compound; space group; method; computed band-gap energy [eV]
tetragonal TlBi2O4Cl; No. 123; HSE06; 2.3